Calculated properties

rhombohedral TiSc2MnO6 (space group R3) | r2SCAN+U and HSE06 (remark: signs depend on the cell's orientation) | piezoelectric matrix element d11 (strain-charge form): -2.1 pC/N | piezoelectric matrix element d14 (strain-charge form): 3.8 pC/N | piezoelectric matrix element d15 (strain-charge form): -8.7 pC/N | piezoelectric matrix element d22 (strain-charge form): -1.8 pC/N | piezoelectric matrix element d31 (strain-charge form): -0.7 pC/N | piezoelectric matrix element d33 (strain-charge form): -4.2 pC/N
orthorhombic Lu2SrO4 (space group Pnma), electron carriers | HSE06 + spin-orbit coupling | Seebeck coefficient (1e+18 cm⁻³ doping, 300 K): -451 μV/K | Seebeck coefficient (1e+19 cm⁻³ doping, 300 K): -257 μV/K | Seebeck coefficient (1e+20 cm⁻³ doping, 300 K): -95 μV/K | Seebeck coefficient (1e+21 cm⁻³ doping, 300 K): -23 μV/K